HfO2 [P42/nmc], C on Hf's site by hybrid DFT (HSE06) (remark: this charge state isn't settled) -> shortest C–O bond length, q = +4 1.26 Å, off-center distance of the C dopant, charge state +4 1.32 Å, shortest C–O bond length, q = +3 1.26 Å, off-center distance of the C dopant, charge state +3 1.32 Å, shortest C–O bond length, q = 0 1.26 Å, off-center distance of the C dopant, charge state 0 1.34 Å
HfZrO4 [P-1], C in an interstitial position, ordered alloy by DD-RSH-CAM -> shortest C–O bond length, q = +4 1.26 Å, shortest C–O bond length, q = +2 1.29 Å, shortest C–O bond length, q = 0 1.42 Å
ferroelectric LiNbO3 [R3c], C dopant on a Nb site by hybrid DFT (HSE06) -> shortest C–O bond length, q = +3 1.25 Å, off-center distance of the C dopant, charge state +3 1.22 Å, shortest C–O bond length, q = -1 1.29 Å, off-center distance of the C dopant, charge state -1 1.03 Å
sapphire (Al2O3), C in an interstitial position by DFT (r2SCAN) -> shortest C–O bond length, q = +4 1.30 Å, shortest C–O bond length, q = 0 1.32 Å, shortest C–O bond length, q = -2 1.52 Å
alpha-quartz SiO2 [P3_221], C dopant on an O site by DFT (r2SCAN) (remark: this charge state isn't settled) -> shortest C–O bond length, q = +4 1.13 Å, off-center distance of the C dopant, charge state +4 0.92 Å, shortest C–O bond length, q = +2 1.27 Å, off-center distance of the C dopant, charge state +2 0.63 Å, shortest C–Si bond length, q = -1 1.75 Å, off-center distance of the C dopant, charge state -1 0.36 Å
C-type Sc2O3, C dopant on an O site by hybrid DFT (HSE06) (remark: this charge state isn't settled) -> shortest C–O bond length, q = +1 1.43 Å, off-center distance of the C dopant, charge state +1 0.78 Å, shortest C–Sc bond length, q = -1 2.11 Å, off-center distance of the C dopant, charge state -1 0.11 Å, shortest C–Sc bond length, q = -2 2.04 Å, off-center distance of the C dopant, charge state -2 0.07 Å
rhombohedral perovskite LaAlO3, C dopant on an Al site by hybrid DFT (HSE06) -> shortest C–O bond length, q = +1 1.28 Å, off-center distance of the C dopant, charge state +1 0.95 Å, shortest C–O bond length, q = 0 1.37 Å, off-center distance of the C dopant, charge state 0 0.77 Å, shortest C–O bond length, q = -1 1.30 Å, off-center distance of the C dopant, charge state -1 1.55 Å
ferroelectric LiTaO3 [R3c], C dopant on a Li site by DD-RSH-CAM (remark: this charge state isn't settled) -> shortest C–O bond length, q = +3 1.29 Å, off-center distance of the C dopant, charge state +3 0.60 Å, shortest C–O bond length, q = +1 1.15 Å, off-center distance of the C dopant, charge state +1 0.60 Å
B-Nb2O5 [C2/c], C in an interstitial position by DD-RSH-CAM -> shortest C–O bond length, q = +4 1.26 Å, shortest C–O bond length, q = +3 1.26 Å, shortest C–O bond length, q = 0 1.19 Å
B-Ta2O5 [C2/c], C dopant on an O site, Wyckoff position 8f, coordinated by 2 Ta at 1.92 Å on average by DFT (r2SCAN) (remark: this charge state isn't settled) -> shortest C–O bond length, q = +6 1.27 Å, off-center distance of the C dopant, charge state +6 1.59 Å, shortest C–O bond length, q = +4 1.27 Å, off-center distance of the C dopant, charge state +4 1.65 Å, shortest C–O bond length, q = +1 1.32 Å, off-center distance of the C dopant, charge state +1 0.86 Å
rhombohedral BaTiO3, C dopant on a Ba site by DD-RSH-CAM -> shortest C–O bond length, q = +2 1.26 Å, off-center distance of the C dopant, charge state +2 1.81 Å, shortest C–O bond length, q = +1 1.26 Å, off-center distance of the C dopant, charge state +1 1.79 Å, shortest C–O bond length, q = 0 1.34 Å, off-center distance of the C dopant, charge state 0 1.39 Å
rhombohedral YOF [R-3m], C on F's site by hybrid DFT (HSE06) -> shortest C–O bond length, q = +5 1.28 Å, off-center distance of the C dopant, charge state +5 1.26 Å, shortest C–O bond length, q = +3 1.31 Å, off-center distance of the C dopant, charge state +3 0.45 Å, shortest C–O bond length, q = +1 1.36 Å, off-center distance of the C dopant, charge state +1 0.64 Å